ordered SnS1.5Te0.5 [R-3m, #166], substitutional As impurity at the S site, 1 of 12 replaced | r2SCAN meta-GGA | theoretical energy gap between occupied and unoccupied states 0.000 eV
Ge5Si9 [Cm, #8], neutral Si vacancy (site 5 of 9), 42 atoms/cell | DFT (PBE) | theoretical energy gap between occupied and unoccupied states 0.000 eV
PtK2Cl4 [P4/mmm, #123], neutral Cl vacancy, 28 atoms/cell | DFT-LDA | theoretical energy gap between occupied and unoccupied states 0.504 eV
monoclinic WO3 [P21/c], neutral W vacancy (site 1 of 2), 32-atom cell | HSE06 hybrid DFT | theoretical energy gap between occupied and unoccupied states 1.569 eV
WMoS2Se2 [P-3m1], Bi substituting for W, 1 in 6 | optB88-vdW | theoretical energy gap between occupied and unoccupied states 0.000 eV
ordered Ga0.4Al0.6P0.8As0.2 [Cm, #8], neutral As-on-Al antisite defect (site 3 of 3), 30 atoms/cell | DFT (PBE) | theoretical energy gap between occupied and unoccupied states 0.301 eV
Zn2NCl [P3m1, #156], substitutional C impurity at the N site, doped with 25% carbon, biaxially strained by +2% in the ordered crystal's own (0001) plane | PBE+D3 | theoretical energy gap between occupied and unoccupied states 0.000 eV
ordered Ga0.25Al0.75Sb0.5As0.5 [Pm, #6], neutral Sb vacancy (site 1 of 2), 32 atoms/cell | PBEsol+D3 (remark: doubtful: the moment doesn't fit the electron count, so bands are partly filled on this k-mesh) | theoretical energy gap between occupied and unoccupied states 0.000 eV